First-principles data

We ran r2SCAN + spin-orbit coupling on Ga2SbP [I-42d] (remark: The undoped crystal's own electrons and holes change the coefficient by 10 μV/K or more up to 10¹⁸ per cm³ at 900 K, and the second set's often at heavier doping and lower temperature too. Those values hang on the gap, and on giving electrons and holes the same relaxation time. r2SCAN usually makes a gap too narrow. HSE06 gives these bands a gap of 1.53 eV) and found that its Seebeck coefficient along a at zero doping and T = 600 K is -492 uV/K, its Seebeck coefficient along a at zero doping and T = 900 K is -354 uV/K, its Seebeck coefficient S$_{c}$ of the undoped material at 600 K is -342 uV/K and its Seebeck coefficient S$_{c}$ of the undoped material at 900 K is -239 uV/K.
When BaZnTiSe$_{4}$ [P4/nbm, #125] is calculated with r2SCAN+rVV10, the square root of the per-axis mean-square displacement (MSD) of Ba at 0 K is 0.044 Å, the square root of the per-axis mean-square displacement (MSD) of Zn at 0 K is 0.050 Å, the square root of the per-axis mean-square displacement (MSD) of Ti at 0 K is 0.044 Å and the square root of the per-axis mean-square displacement (MSD) of Se at 0 K is 0.046 Å.